Crystal & Symmetry & System & experiment & Functional & Result \\
\hline
HgKF$_{3}$ & Pm$\bar{3}$m & - & - & hybrid DFT (HSE06) & Poisson's ratio (Voigt–Reuss–Hill average) 0.383; longitudinal wave velocity of the polycrystalline aggregate 3.790 km s⁻¹; polycrystalline shear wave velocity 1.649 km s⁻¹; Debye temperature derived from elastic moduli 208.9 K \\
cubic MoBaO$_{3}$ & - & - & - & DFT (r2SCAN) & Poisson's ratio (Voigt–Reuss–Hill average) 0.292; longitudinal wave velocity of the polycrystalline aggregate 6.721 km s⁻¹; polycrystalline shear wave velocity 3.641 km s⁻¹; Debye temperature derived from elastic moduli 511.7 K \\
ZnKCl$_{3}$ & Pm$\bar{3}$m & - & - & DFT (r2SCAN) & Poisson's ratio (Voigt–Reuss–Hill average) 0.287; longitudinal wave velocity of the polycrystalline aggregate 4.858 km s⁻¹; polycrystalline shear wave velocity 2.653 km s⁻¹; Debye temperature derived from elastic moduli 307.3 K \\
BiBaN$_{3}$ & Pm$\bar{3}$m & fixed BaBiO$_{3}$ cell & - & DFT-PBEsol & Poisson's ratio (Voigt–Reuss–Hill average) 0.344; longitudinal wave velocity of the polycrystalline aggregate 4.273 km s⁻¹; polycrystalline shear wave velocity 2.084 km s⁻¹; Debye temperature derived from elastic moduli 273.7 K \\
Nb & Fd$\bar{3}$m & - & Nb (Im-3m): Poisson's ratio 0.397 (293 K, isotropic aggregate), longitudinal speed of sound 4.92 km/s (polycrystal, 293 K), Debye temperature 277 K (calorimetric, low-temperature specific heat); Nb (bcc, Im-3m): transverse speed of sound 2100 m/s & DFT (r2SCAN) & Poisson's ratio (Voigt–Reuss–Hill average) 0.375; longitudinal wave velocity of the polycrystalline aggregate 5.426 km s⁻¹; polycrystalline shear wave velocity 2.428 km s⁻¹; Debye temperature derived from elastic moduli 307.2 K \\
BaKSb & F$\bar{4}$3m & - & - & CAM-B3LYP & Poisson's ratio (Voigt–Reuss–Hill average) 0.270; longitudinal wave velocity of the polycrystalline aggregate 3.215 km s⁻¹; polycrystalline shear wave velocity 1.804 km s⁻¹; Debye temperature derived from elastic moduli 165.5 K \\
WScF$_{6}$ & Fm$\bar{3}$m & - & - & DFT-PBEsol & Poisson's ratio (Voigt–Reuss–Hill average) 0.364 \\
TiScSrBaO$_{6}$ & F$\bar{4}$3m & - & - & hybrid DFT (HSE06) & Poisson's ratio (Voigt–Reuss–Hill average) 0.266; longitudinal wave velocity of the polycrystalline aggregate 7.228 km s⁻¹; polycrystalline shear wave velocity 4.084 km s⁻¹; Debye temperature derived from elastic moduli 572.9 K \\